PBE+U gives KMn2F7 (potassium manganese fluoride) [Cmmm, #65] an atomic volume of 15 Å³/atom.